Computed values

[r2SCAN] Y3PdCu2 [P4/mmm]: average volume per atom = 21 Å^3/atom
[PET-OMAD-S+D3(BJ) (machine-learned potential)] GaAlSeS [P3m1]: heat of formation = -0.7 eV/atom
[LDA] Cu3Mg3S4Te2 [P3m1]: density of electronic states g(E) within roughly 0.4 eV on either side of the Fermi level = 0.583 states/eV per atom
[MACE-MPA-0 (machine-learned potential)] ordered Mg0.4Zn0.6Te [I-4m2], [110] axis strained uniaxially by +0.75%: average volume per atom = 32 Å^3/atom
[PET-OMAD-S (machine-learned potential)] Sr2AuSb [Amm2]: min. optical phonon freq. at Γ (imag. as negative) = 56.61 cm-1
[PBEsol] PdTa [P4/nmm]: min. optical phonon freq. at Γ (imag. as negative) = 133.6 cm-1
[PET-OMat-S (machine-learned potential)] BaCuInSi2 [I-4m2]: min. optical phonon freq. at Γ (imag. as negative) = 41.98 cm-1
[SOGGA] ZnLiPdCa [R3m]: average volume per atom = 20 Å^3/atom